DFT results

scheelite-type ScVO4 [I41/a], (101) surface, 13.2 Å film; DFT (PBEsol); ionization energy 6.5 eV
tetragonal W₂MoGe₂Si₄ [I4mm], neutral antisite tungsten on the molybdenum sublattice, relative to the pure elements, supercell of 36 atoms; DFT (r2SCAN); formation energy 0.6 eV
orthorhombic ordered Mg₀.₅Hg₀.₅S(010) surface [Pmc2₁], 7.0 Å thick; hybrid DFT (HSE06); mean distance to the nearest neighbour 2.434 Å; distance between the film's outermost nuclei 4.986 Å; shortest distance between two atoms 2.405 Å
HfVS₂Se₂, two-dimensional structure; hybrid DFT (HSE06); density of states within about 0.4 eV of the Fermi level 0.091 states/eV per atom; spin polarisation near the Fermi level 36.77 %; largest spin moment on one atom 1.291 μB
Hf3C2 [R-3m], (11-20) surface, 8.2 Å film; hybrid DFT (HSE06); work function 3.2 eV
YRu4As2P10 [P1]; DFT (r2SCAN); mean distance from As to its 4 nearest neighbours 2.410 Å
hexagonal Au₅Cu(101̄0) surface [P6̄2m], 12.7 Å thick; WC (remark: doubtful: it includes the strain energy of another functional's geometry); surface energy 1.2 J/m²
BeGePAs [I212121], neutral Ge-on-P antisite, 64-atom cell, from the pure elements; DFT-LDA (remark: doubtful: it includes the strain energy of another functional's geometry); formation energy 1.3 eV
tetragonal BaPdInSn₂(100) surface [I4mm], 9.7 Å thick; hybrid DFT (HSE06); density of states within about 0.2 eV of the Fermi level 0.444 states/eV per atom
tetragonal Ti₂Pd₂Ni₂InAl [P4̄m2], neutral antisite nickel on the indium sublattice, relative to the pure elements, supercell of 32 atoms; hybrid DFT (HSE06) (remark: doubtful: it includes the strain energy of another functional's geometry); formation energy 0.9 eV
PdAu2Sn2Sb2 [C2/m], (110) surface, 7.9 Å film; HISS+SOC; theoretical band gap 0.0 eV
TiSnPt2Se8 [P3m1], neutral Ti-on-Pt antisite (site 1 of 2), 36-atom cell; HSE06+D3(BJ); density of states within about 0.4 eV of the Fermi level 0.119 states/eV per atom
triclinic TiVO₃ [P1], platinum substitutional on titanium (site 3 of 4), substituted fraction x = 1/8; DFT (r2SCAN) (remark: not the ground state; doubtful: two programs disagree under PBEsol); substitution energy 7.0 eV
monoclinic Y₄AuAsSe₂ [P2/m], neutral missing gold atom, 32 atoms/cell; DFT (r2SCAN); density of states within about 0.4 eV of the Fermi level 0.508 states/eV per atom
HfZrCN [I-4m2], P substituting for C, 1 in 8; DFT (r2SCAN); lattice constant a 4.660 Å; lattice constant c 9.308 Å; mean distance from the doped site to its 6 nearest neighbours 2.449 Å; change in volume per atom 2.764 %
tetragonal W₂Rh₉Zn [P4/mmm]; DFT (PBEsol); elastic constant C33 403.7 GPa; elastic constant C44 174.6 GPa; Poisson's ratio (Hill average) 0.273